First-principles data

MACE-MPA-0 (machine-learned potential) gives PdPt₇Ge₂ (Cm) a mean atomic volume of 16 Å³ per atom.
DFT-HSE06 gives inverse Heusler Mn₂CoSi (remark: doubtful) a mean atomic volume of 13 Å³ per atom.
r2SCAN+rVV10 predicts that La₂FeAlO₆ (I4/m) (-1.5% (001) biaxial strain) (remark: not the ground state) has a mean atomic volume of 11 Å³ per atom.
r2SCAN+SOC gives W₂Nb₂Si₃Ge (Pm) a mean atomic volume of 16 Å³ per atom.